Simulation summary

| Compound | Space group | Case | Functional | Remark | Result | observed |
|---|---|---|---|---|---|---|
| HfSnO₄ | P4̄m2 | - | GW (G0W0 from PBE) | - | computed smallest direct gap 3.083 eV | - |
| Cu₂GeO₄ | I4̄2m | - | SevenNet-l3i5 (machine-learned potential) | doubtful: it relaxed to a cell whose proportions differ from the given one's by over 8% | shear modulus (Hill average) 27.73 GPa; Young's modulus (Hill average) 74.88 GPa; elastic constant C11 193.9 GPa; elastic constant C12 125.6 GPa; elastic constant C13 70.97 GPa; elastic constant C33 59.13 GPa | - |
| zinc-blende ZnS | F4̄3m | - | PBEsol | - | computed band gap 2.36 eV | band gap = 3.66 eV (zincblende, 300 K, direct) |
| AlCl₃ (aluminium chloride) | C2/m | +1.2% equibiaxial strain in (001) | PBE+D3(BJ) | - | static permittivity 5.7 | - |
| 21R-silicon carbide | - | ε_[11̄00] = +4.5%, uniaxial | PBEsol | - | hole mass (harmonic mean over directions) 0.552 m_e; energy relative to the unstrained cell 28.82 meV/atom; uniaxial stress, positive in tension 19.61 GPa | unstrained SiC (alpha, wurtzite, P63mc): hole mass = 1 m_e (300 K) |
| InGa₃B₄O₁₂ | R32 | -2.4% (0001) biaxial strain, out-of-plane dimension fixed | PBE | - | mean in-plane stress, positive in tension -13.85 GPa | - |
| LaCo2B2 | I4/mmm | +1.6% biaxial strain in the (001) plane | revTPSS | - | density of states within about 0.2 eV of the Fermi level 0.446 states/eV per atom | - |
| Ba₂ZrTe₄ | I4/mmm | -2.4% (001) biaxial strain, out-of-plane dimension fixed | PET-OMat-S (machine-learned potential) | - | energy relative to the unstrained cell 12.15 meV/atom; mean in-plane stress, positive in tension -2.198 GPa | - |
| WMoSe₄ | - | sheet | SCAN | - | electron affinity 3.85 eV | - |
| Ge₂BiGaTe₅ | P3m1 | P3m1-ordered, unlike-pair fraction 40% | optB86b-vdW | doubtful: it includes the strain energy of another functional's geometry | energy relative to the P3m1 order with 20% unlike pairs 2.482 meV/atom | - |
| YGa₂N₃ | P2₁/m | - | r2SCAN | - | energy of formation -0.74 eV per atom | - |
| BiOCl (bismuth chloride oxide) | Pnma | - | r2SCAN+D4 | - | computed smallest direct gap 3.736 eV | BiOCl (P4/nmm): smallest direct gap = 3.5 eV (298 K, optical absorption) |
| WMo₃S₈ | Pmm2 | +1.6% equibiaxial strain in (001) | PBE+D3(BJ) | - | hole mass (harmonic mean over directions) 0.730 m_e; energy relative to the unstrained cell 3.617 meV/atom; mean in-plane stress, positive in tension 2.203 GPa | - |
| anatase HfO2 | I41/amd | - | PBE0+D3(BJ)-ATM | - | computed smallest direct gap 7.192 eV | HfO2 (phase not stated): smallest direct gap = 5.9 eV |
| Pb₆Zn₂S₃Se₅ | Pm | keeping the Pb₆Cd₂S₃Se₅ lattice | HSE06@PBE | - | computed band gap 0.89 eV | - |
| HfVAlC | P3m1 | P3m1-ordered, unlike-pair fraction 50% | LDA (VWN) | - | density of states within about 0.4 eV of the Fermi level 0.517 states/eV per atom | - |